{"formula": "PdAl", "sg": "P2_13", "case": "point defect V_Al", "xc": "r²SCAN + defect scattering theory", "remark": "not checked against measurements", "residual resistivity per atomic percent in the dilute limit [μΩ cm per at.%]": 52.4}
{"formula": "amorphous Ga-Zn oxide (Ga:Zn = 1:1)", "case": "interstitial H (charge 0; as H on metal; nearest metals Zn at 1.8 Å, Zn at 1.9 Å, Zn at 3.0 Å, Ga at 3.2 Å and Zn at 3.3 Å)", "xc": "LAK on r²SCAN geometries", "remark": "not checked against measurements; a learned potential made the glass; the structure isn't a minimum in HSE06; this form is never the stable one in HSE06", "RMS field spread σ_B of the whole In, Ga and H EPR hyperfine pattern about its center of gravity [mT]": 12.8, "residual In, Ga and H hyperfine-induced ESR width without the dominant nucleus (SD of the full spectrum about its centre) [mT]": 1.5, "participation ratio (PR) of the spin density as a fraction of a roughly 160-atom cell": 0.054}
{"formula": "single Pt atom on suspended single-layer 1T-PtSe2 with one V_Se in the top face", "xc": "rev-vdW-DF2 on r²SCAN+rVV10 geometries", "remark": "not checked against measurements", "energy barrier for penetration through the sheet from above, measured from the landing site [eV]": 2.84, "ΔE‡ for upward passage through the sheet, relative to the landing site on the lower face [eV]": 0.83}
{"formula": "TiO2 in the rutile structure with Pb on 1 of the Ti sites and 1 O site left vacant in 12 formula units", "case": "minimum-energy configuration among those sampled, fully optimized, Pm symmetry, axes as in undistorted rutile, ordered a ≤ b", "xc": "PBEsol", "remark": "the same calculation in r2SCAN+rVV10 missed its lab check; the rutile cell is partly reconstructed; the rutile cell can't hold a distortion that may lower it; the cell is polar, so this may be a frozen ferroelectric's response; undoped rutile TiO2 comes out much too soft", "soft-mode frequency ω_s in the a direction [cm⁻¹]": 154, "soft-mode frequency along the b axis [cm⁻¹]": 154, "frequency of the c-polarised soft phonon [cm⁻¹]": 62, "relative contribution of the soft mode to the lattice dielectric constant along a": 0.29, "soft-mode fraction of the ionic dielectric tensor component ε_ion,bb": 0.29, "soft-mode share of the c-axis lattice permittivity": 0.43}
{"formula": "amorphous InGaZnO4 with 6.9×10¹⁴ OH/cm²", "case": "reaction C3H9OSi* + H* → C3H10OSi at a full inhibitor layer of (dimethylamino)trimethylsilane (bound by SiMe3(NMe2) + H* → SiC3H9* + C2H7N; 3.4 per nm²), lateral cell area: 1.16 nm²", "xc": "transition-state theory on rev-vdW-DF2//r²SCAN+rVV10", "remark": "r2SCAN+rVV10 missed its lab check on layers' densities and losses; one patch of a glass that a learned potential made; the saddle may be that of another motion; the slab has a lower form", "Arrhenius parameter E_a for the forward rate constant at 250 °C [eV]": 1.31, "log10[k₊ (s⁻¹)] for the forward reaction at 250 °C": 0.8, "log10 of the rate constant of the reverse reaction in s⁻¹ at 250 °C": 10.9}
{"formula": "amorphous In-Ga oxide (In:Ga = 1:1)", "case": "O atom (bonded to 3 Ga; 2.65 Å from the defect) at interstitial H (charge +1; as a hydroxyl; nearest metals Ga at 2.3 Å, Ga at 2.3 Å, Ga at 2.5 Å, Ga at 2.9 Å and In at 3.2 Å)", "xc": "r2SCAN", "remark": "such values missed their lab check; a learned potential made the glass", "oxygen-17 quadrupolar coupling C_Q [MHz]": 5.57, "η_Q": 0.24}
{"formula": "single Ru atom adsorbed on a pseudomorphic Nb bilayer on Mo(110)", "xc": "transition-state theory on PBEsol with r²SCAN+rVV10's prefactor", "remark": "not checked against measurements; the added element's arrangement is assumed", "per-path rate constant for hopping in the lowest-barrier direction at 25 °C [s⁻¹]": 45000, "per-path rate constant for hopping in the lowest-barrier direction at 100 °C [s⁻¹]": 1.5e+06, "per-path rate constant for hopping in the lowest-barrier direction at 250 °C [s⁻¹]": 7.6e+07, "per-path rate constant for hopping in the lowest-barrier direction at 400 °C [s⁻¹]": 6.8e+08}
{"formula": "H-transfer step from adsorbed CH3CH2OH to the Ir(111) surface, CH3CH2OH* → CH3CH2O* + H*", "xc": "r²SCAN+rVV10//rev-vdW-DF2", "remark": "not checked against measurements", "reaction energy for separately adsorbed reactants and products [eV]": 0.02}
{"formula": "AlN(0001), with NH2 on three in four of the top Al atoms and NH3 on the rest, carrying the product of N-H* + Mo(NtBu)2(NMe2)2 → N-Mo(NtBu)2(NMe2)* + HNMe2", "case": "reaction Mo(NtBu)2(NMe2)* + H2 → MoH(NtBu)2* + HNMe2, in-plane cell area 1.00 nm², pressure of the gas 10 Pa", "xc": "transition-state theory on ωB97M-V//r²SCAN+rVV10", "remark": "not checked against measurements; the polar slab has an unscreened field; the precursor's own reaction is doubtful; the reference surface relaxed to a lower form", "log10 of the rate constant of the reverse reaction in s⁻¹ at 250 °C": -3.3, "Arrhenius desorption energy E_des of the gaseous product, T = 250 °C [eV]": 0.42, "log10 of the desorption rate constant of the gaseous product in s⁻¹ at 250 °C": 11.9, "log10 of the reactive sticking probability at 250 °C": -20.1}
{"formula": "hydroxylated α-quartz SiO2(0001) with 9.7 geminal silanols per nm²", "case": "etch step (*O)2Si(OH)2 + HF(g) + NH3(g) → (*O)SiF(OH)2 + *OH + NH3(g) (HF breaking the Si-O back bond, with NH3 as the proton's relay), lateral cell area of 1.44 nm²", "xc": "rev-vdW-DF2//r²SCAN+rVV10", "remark": "r2SCAN+rVV10 missed its lab check on barriers; a lower path may exist", "intrinsic activation energy (relative to the adsorbed reactant) [eV]": 1.41, "energy of the TS referenced to the separated reactants [eV]": 0.21, "E_a,reverse relative to an intermediate [eV]": 0.67}
{"formula": "otherwise H-passivated Si(001)-(2×1) surface", "case": "band of the C-Si stretch of SiH2 bonded to C and Cl (mixed with the skeletal bend at C bonded to four Si; one mode per cell) at the reacting site after the step SiH2Cl2(g) → SiH2Cl* + Cl* (at the two atoms of one dimer (bare Si and bare C)), lateral cell size 2.4 nm²", "xc": "rev-vdW-DF2", "remark": "not checked against measurements; the product may have lower forms", "absolute IR intensity A per cell (E-field perpendicular to the surface) [km/mol]": 46}
{"formula": "ZrCl4 on amorphous HfO2 (6.7 F per nm²)", "case": "non-dissociative adsorption, θ = 0.84 nm⁻²", "xc": "r²SCAN+rVV10", "remark": "one small patch, and a learned potential made the glass; the surface is metastable, as it has a lower form; a bond of the surface opens", "shortest bond length between an Cl atom of the adsorbate and an Hf atom of the surface [Å]": 2.78, "shortest bond length between an Zr atom of the adsorbate and an F atom of the surface [Å]": 2.07, "largest Zr-Cl bond length change, adsorbed minus free molecule [Å]": 0.272}
{"formula": "pair of neutral Mg and V atoms in vacuum", "case": "vs. E_cm, classical scattering on the repulsive part of V(r), lowest state found", "xc": "scalar-relativistic ωB97M-V", "remark": "not checked against measurements", "momentum transfer cross-section σ_mt at a collision energy of 100 eV [Å²]": 3.04, "momentum transfer cross-section σ_mt at a collision energy of 300 eV [Å²]": 1.64, "momentum transfer cross-section σ_mt at a collision energy of 1000 eV [Å²]": 0.730, "momentum transfer cross-section σ_mt at a collision energy of 3000 eV [Å²]": 0.327}
{"formula": "reaction Al(CH3CH(CH2)CH3)(Cp)* → Al(Cp)* + CH3CH(CH2)CH3* on Al-terminated γ-TiAl(110)", "xc": "harmonic transition-state theory on optB88-vdW//rev-vdW-DF2", "remark": "the same calculation in rev-vdW-DF2 missed its lab check on barriers; no saddle, as the path falls straight to the products", "log₁₀ of the forward rate constant k_f (s⁻¹) at 200 °C": 12.2, "log₁₀ of the forward rate constant k_f (s⁻¹) at 300 °C": 12.3, "log₁₀ of the forward rate constant k_f (s⁻¹) at 400 °C": 12.3, "lg(k_rev/s⁻¹) at 300 °C, site-normalised, unit coverages": 11.7}
{"formula": "the transition state of the gas-phase silylation Ti(N(CH3)2)3Cp + SiH4 → Ti(N(CH3)2)3(SiH3) + CpH", "case": "singlet path", "xc": "ωB97X-D3(BJ)", "bond-forming H···C distance [Å]": 1.34, "Mayer bond index for the forming H-C bond": 0.46}
{"formula": "amorphous HfO2 on an amorphous Al2O3 substrate", "case": "O atom (bonded to 1 Al at 1.70 Å and 1 Hf at 1.90 Å with an angle of 147°; 1.5 Å from the defect's centre; 0.4 Å into the amorphous Al2O3 from the interface) at an O vacancy (charge +2; 0.5 Å into the amorphous Al2O3 from the interface) in a stack", "xc": "PBEsol ΔSCF on HSE06 geometries", "remark": "atoms' shifts narrowly missed their lab check; one small model of the interface; includes a wider rearrangement of the stack", "O 1s chemical shift relative to the same atom in the absence of the defect [eV]": -0.13, "O 1s core-level shift in the initial-state approximation, with respect to the same atom in the absence of the defect [eV]": -0.20, "final-state term of ΔE_B(O 1s) relative to the same atom in the defect-free model [eV]": 0.07}
{"formula": "conversion of surface-bound SiHN(C(CH3)(NCH(CH3)2))(CH(CH3)2) to surface-bound SiN(C(CH3)(NCH(CH3)2))(CH(CH3)2) plus one hydrogen adatom on the cobalt/silicon-terminated (110) face of CoSi2", "xc": "RPBE//rev-vdW-DF2", "remark": "the saddle has no imaginary mode on a rigid slab; the surface itself rearranges", "barrier height from the adsorbed reactant to the transition state [eV]": 0.10}
{"formula": "pair of neutral Nb and Ba atoms in vacuum", "case": "lowest-energy electronic solution found, interaction potential in units of the bare nucleus–nucleus Coulomb energy", "xc": "scalar-relativistic r²SCAN", "remark": "not checked against measurements", "Coulomb screening factor for atoms 0.8 Å apart": 0.0156, "Coulomb screening factor for atoms 0.9 Å apart": 0.0112, "Coulomb screening factor for atoms 1 Å apart": 0.00820, "Coulomb screening factor for atoms 1.1 Å apart": 0.00601, "Coulomb screening factor for atoms 1.2 Å apart": 0.00438, "Coulomb screening factor for atoms 1.3 Å apart": 0.00318}
{"formula": "surface step Al(CH3)2Cl* + IrCl(CO)3* → Al(CH3)2Cl2* + Ir(CO)3* on the Al/Ir-terminated (110) face of IrAl", "xc": "r²SCAN+rVV10//rev-vdW-DF2", "remark": "the same calculation in rev-vdW-DF2 missed its lab check; only an estimate, as no saddle converged; further bonds break past the saddle", "E_TS − E_IS, with the reactants adsorbed separately as the initial state [eV]": 1.41}
{"formula": "alpha-GaN", "case": "V_Ga–B_Ga pair, charge -2, spin 1/2, about C1 symmetry, nucleus: B with 4 N at 1.60 to 1.66 Å, part of the defect, 1.6 Å from the atom with the most spin", "xc": "PBEsol on HSE06 geometries", "isotropic component of the boron-11 hyperfine interaction [MHz]": -14.5, "¹¹B anisotropic hyperfine constant b (A∥ = a + 2b) [MHz]": 2.00, "C_Q(¹¹B) [MHz]": -0.39, "spin-up minus spin-down electron count in the atom's Voronoi cell [electrons]": -0.005}
{"formula": "4H-SiC", "sg": "P6_3mc", "case": "silicon-vacancy-assisted migration of silicon-site tin, path: the lowest for long-range travel within one plane, charge -2", "xc": "HSE06", "remark": "not checked against measurements", "diffusion barrier [eV]": 2.99}
{"formula": "Ti3SiC2", "sg": "P63/mmc", "xc": "r2SCAN", "remark": "not checked against measurements", "resistivity–mean free path product for transport along a, constant-λ approximation [×10⁻¹⁶ Ω m²]": 15.4, "ρλ along the c axis at constant λ [×10⁻¹⁶ Ω m²]": 14.3, "direction-averaged ρ₀λ product (constant mean free path approximation) [×10⁻¹⁶ Ω m²]": 15.0}
{"formula": "beta-Si3N4", "case": "point defect Sb_N, charge -3, spin 1/2, on the N site with 3 Si at a mean 1.74 Å, about C1 symmetry, nucleus: Si with 3 N at 1.78 to 1.84 Å and 1 Sb at 2.49 Å, 2.49 Å from the atom with the most spin", "xc": "r²SCAN on HSE06 geometries", "remark": "this charge is never the stable one", "spin-up minus spin-down electron count in the atom's Voronoi cell [electrons]": 0.144}
{"formula": "a-InGaZnO (In:Ga:Zn = 2:1:1)", "case": "18 Zn atoms, quenched structure 1, no defects", "xc": "r2SCAN", "remark": "not checked against measurements; a learned potential made the glass", "Zn 1s XPS binding energy shift from the all-Zn average (initial-state approximation, mean of the 13 sites coordinated to 4 O) [eV]": -0.01, "Zn 1s XPS binding energy shift from the all-Zn average (initial-state approximation, mean of the 4 sites coordinated to 5 O) [eV]": -0.08}
{"formula": "Ni adatom on Al-terminated D513 Ni2Al3(0001)", "case": "most stable bulk-truncated termination", "xc": "PBEsol", "remark": "not checked against measurements; this ideal face wouldn't be stable in equilibrium", "E_form^eff (T = 300 °C, vs. bulk crystal at exact stoichiometry) [eV]": 0.82}
{"formula": "SiH3SiH2SiH2* → SiH2SiH2* + SiH3* over the Si-terminated (011) facet of RhSi (MnP-type structure, b < a < c)", "xc": "harmonic transition-state theory on r²SCAN+rVV10//rev-vdW-DF2", "remark": "the same calculation in rev-vdW-DF2 missed its lab check on barriers", "log₁₀ of the forward rate constant k_f (s⁻¹) at 200 °C": 6.0, "log₁₀ of the forward rate constant k_f (s⁻¹) at 300 °C": 7.3, "log₁₀ of the forward rate constant k_f (s⁻¹) at 400 °C": 8.1, "lg(k_rev/s⁻¹) at 300 °C, site-normalised, unit coverages": -0.9}
{"formula": "gas-phase dissociative ionization e⁻ + AlCl2(OEt) → AlCl2⁺ + OEt + 2 e⁻", "xc": "ωB97M-V//ωB97X-D3(BJ)", "remark": "not checked against measurements; a structure keeps a stray imaginary mode", "0 K thermochemical limit for the reaction [eV]": 12.57}
{"formula": "gas-phase reaction NbBr5 → NbBr4 + Br", "xc": "a collision-limit estimate on ωB97M(2)//PBE0-D3(BJ)", "remark": "not checked against measurements", "log₁₀ of the upper-bound high-pressure-limit rate coefficient in s⁻¹ at 200 °C": -6.3, "log₁₀ of the upper-bound high-pressure-limit rate coefficient in s⁻¹ at 300 °C": -2.3, "log₁₀ of the upper-bound high-pressure-limit rate coefficient in s⁻¹ at 400 °C": 0.5}
{"formula": "initially bare Ni(110), after adsorbing 23.6 H per nm²", "case": "0.68 nm² cell", "xc": "r²SCAN+rVV10", "remark": "its electronic state is in doubt; this method missed its lab check on level shifts", "work function Φ [eV]": 5.66, "change in surface work function compared with the surface before modification [eV]": 1.35}
{"formula": "the gas-phase dissociative ionization e⁻ + NbO2F → NbOF⁺ + O + 2 e⁻", "xc": "r²SCAN-D4//ωB97X-D3(BJ)", "remark": "not checked against measurements", "0 K thermochemical limit for the reaction [eV]": 14.95}
{"formula": "step in which adsorbed Rh(CH3)(PF3)2 and adsorbed H react to give adsorbed Rh(PF3)2 and adsorbed CH4 on Rh(111)", "xc": "RPBE//rev-vdW-DF2", "remark": "this method puts whole depositions too far uphill", "reaction energy for separately adsorbed reactants and products [eV]": -0.56}
{"formula": "tetragonal (P42/nmc) HfO2 with Ba on 6.25% of the cation sites and compensating vacancies on 3.12% of the O sites", "case": "stress-free, one quasi-random Hf30Ba2O62 cell", "xc": "HSE06", "remark": "not checked against measurements; the tetragonal cell is distorted, and is tetragonal only on average", "mean optical dielectric constant": 4.36}